First-principles data

Calculations on hafnium nitride chloride (R$\bar{3}$m) with r²SCAN+D4 (remark: or more) yield a heaviest principal electron mass of 50 m0.